Computed values

We ran hybrid DFT (HSE06) on rhombohedral Li2CaAg2P2(10-11) (R-3m) (3.6 Å slab) and found that its calculated Eg is 0.53 eV.